Calculated properties

We ran TPSS on AsMgPSn in I212121 and found that its harmonic mean of the directional hole effective masses is 0.225 m_e.